When the (110) surface of Cu3GaTe4 in I-42m is calculated with r2SCAN+rVV10, the surface energy γ is 0.56 J m-2.
We ran r²SCAN on a (303̄1)-oriented surface of hexagonal NaRh₆As₄ in P6̄m2, hexagonal and found that its surface energy γ is 1.35 J m-2.
We ran LDA on the (001) surface of Li2Ba6Zn in Fmmm and found that its surface energy γ is 0.40 J m-2.
We ran PBEsol on the (100) surface of Ti3ZnO in Pm-3m and found that its surface energy γ is 1.68 J m-2.
We ran r²SCAN on a (112̄1)-oriented surface of hexagonal NdPtIn in P6̄2m, hexagonal and found that its surface energy γ is 1.08 J m-2.
When a (103)-oriented surface of tetragonal FeCo₂ in I4/mmm, tetragonal is calculated with r²SCAN, the surface energy γ is 2.60 J m-2.
When a (100)-oriented surface of monoclinic Ca₂P₂Se₆ in P2₁/c, monoclinic is calculated with r²SCAN, the surface energy γ is 0.25 J m-2.
When the (40-1) surface of Cu2ZrTe3 in C2/m is calculated with PBEsol, the surface energy γ is 0.29 J m-2.
When the (101) surface of MgZn2Te3 in Cc is calculated with r²SCAN, the surface energy γ is 0.33 J m-2.
We ran r²SCAN on a (101̄0)-oriented surface of wurtzite MgSe and found that its surface energy γ is 0.50 J m-2.
We ran r²SCAN on a (131)-oriented surface of orthorhombic Ta₅V in Cmmm, orthorhombic and found that its surface energy γ is 2.54 J m-2.
When a (0001)-oriented surface of T2-MgAl₂C₂ is calculated with r2SCAN+rVV10, the surface energy γ is 1.53 J m-2.
When a (011̄8)-oriented surface of rhombohedral GaSn₂Bi in R3m, rhombohedral is calculated with r²SCAN, the surface energy γ is 0.55 J m-2.
We ran r²SCAN on the (110) surface of Sr7Pb3N2 in Cmmm and found that its surface energy γ is 0.62 J m-2.
We ran r2SCAN+rVV10 on a (111̄)-oriented surface of monoclinic AgAuTe₄ in P2/c, monoclinic and found that its surface energy γ is 0.47 J m-2.
When a (101̄3)-oriented surface of V₂GaN MAX phase is calculated with r²SCAN, the surface energy γ is 1.98 J m-2.
We ran r2SCAN+rVV10 on a (210)-oriented surface of tetragonal Cd₄BeS₅ in I4̄, tetragonal and found that its surface energy γ is 0.60 J m-2.
We ran r²SCAN on the (331) surface of Ni2MnSi in Fm-3m and found that its surface energy γ is 1.75 J m-2.
We ran r2SCAN+rVV10 on a (101)-oriented surface of orthorhombic BaHfS₃ in Pnma, orthorhombic (remark: may be polar) and found that its surface energy γ is 0.78 J m-2.
We ran r2SCAN+rVV10 on a (011)-oriented surface of α-CdCrO₄ (spin-unpolarized) and found that its surface energy γ is 0.59 J m-2.
When a (0001)-oriented surface of rhombohedral LaGaTe₂ in R3̄m, rhombohedral is calculated with r²SCAN, the surface energy γ is 0.14 J m-2.
We ran r2SCAN+U on a (110)-oriented surface of monoclinic NiWO₄ in P2/c, monoclinic and found that its surface energy γ is 1.00 J m-2.
When a (112)-oriented surface of orthorhombic Ba₂BiInSe₅ in Cmc2₁, orthorhombic is calculated with r²SCAN, the surface energy γ is 0.50 J m-2.
When a (010)-oriented surface of orthorhombic PrRhIn₄ in Cmcm, orthorhombic (alternative slab cut) is calculated with r2SCAN+rVV10, the surface energy γ is 1.24 J m-2.
When a (110)-oriented surface of triclinic BaGa₂SiS₆ in P1, triclinic is calculated with r²SCAN, the surface energy γ is 0.46 J m-2.
When a (100)-oriented surface of orthorhombic Ca₂SiSe₄ in Pnma, orthorhombic is calculated with r2SCAN+rVV10, the surface energy γ is 0.58 J m-2.
When the (10-11) surface of Sb3SiSe6 in R3 is calculated with r2SCAN+rVV10 (remark: perhaps lowered by a distortion), the surface energy γ is 0.17 J m-2.
We ran r2SCAN+rVV10 on a (110)-oriented surface of cubic Sr₂AuSb in Fm3̄m, cubic and found that its surface energy γ is 0.70 J m-2.
When the (01-18) surface of Ho4BS3 in R-3m is calculated with r²SCAN, the surface energy γ is 0.86 J m-2.
When a (0001)-oriented surface of rhombohedral Lu₃AlO₆ in R3̄, rhombohedral is calculated with r²SCAN, the surface energy γ is 1.67 J m-2.
When a (112)-oriented surface of tetragonal Zr₂Si in I4/mcm, tetragonal is calculated with r2SCAN+rVV10, the surface energy γ is 2.37 J m-2.
We ran r²SCAN on the (210) surface of Ba4SiP4 in P-43n (remark: may be polar) and found that its surface energy γ is 0.65 J m-2.